Simulation summary

| Compound | System | Method | Remark | Thermochemical onset at 0 K [eV] |
|---|---|---|---|---|
| gas-phase dissociative ionization e⁻ + SbMe2(OSiMe3) → SbMe(OSiMe3) + CH3⁺ + 2 e⁻ | - | r2SCAN-D4//ωB97X-D3(BJ) | not checked against measurements | 12.47 |
| gas-phase dissociative electron attachment e⁻ + Co(NH2)(iPr-amd) → Co(NH2) + iPr-amd⁻ | iPr-amd: N,N'-diisopropylacetamidinato | ωB97M-V//ωB97X-D3(BJ) | not checked against measurements; spin-contaminated | 2.03 |
| THF-loss channel leading to Pt(CO)2⁻ in gas-phase DEA to Pt(CO)2·THF | thf: tetrahydrofuran | ωB97M-V//ωB97X-D3(BJ) | not checked against measurements | -0.54 |
| gas-phase dissociative electron attachment e⁻ + WCl5(NHtBu) → WCl5⁻ + NHtBu | - | r2SCAN-D4//ωB97X-D3(BJ) | not checked against measurements | -0.88 |
| gas-phase dissociative ionization e⁻ + Zr(tBu)(OMe)3 → Zr(tBu)(OMe)2 + OCH3⁺ (rearranged) + 2 e⁻ | - | PBE0-D3(BJ)//ωB97X-D3(BJ) | not checked against measurements | 12.21 |
| gas-phase dissociative electron attachment e⁻ + SeCl(OSiMe3) → SeCl⁻ + OSiMe3 | - | B2GP-PLYP-D3(BJ)//ωB97X-D3(BJ) | not checked against measurements | 0.53 |
| gas-phase dissociative ionization e⁻ + Pt(CO)3(py) → Pt(CO)2(py)⁺ + CO + 2 e⁻ | py: pyridine | ωB97M-V//ωB97X-D3(BJ) | not checked against measurements | 7.53 |
| gas-phase ion-pair formation e⁻ + HfCl(NMe2) → HfCl⁻ + NMe2⁺ (rearranged) + e⁻ | - | ωB97M-V//ωB97X-D3(BJ) | not checked against measurements; the spin-orbit correction may lower a closed shell slightly too much | 9.46 |